LaFe$_{12}$B$_6$ (space group R$\bar{3}$m, #166) by r2SCAN -> theoretical bandgap energy 0.00 eV
LiHoS$_2$ (space group R$\bar{3}$m, #166) by HSE06 (remark: 4f levels left out) -> theoretical bandgap energy 2.74 eV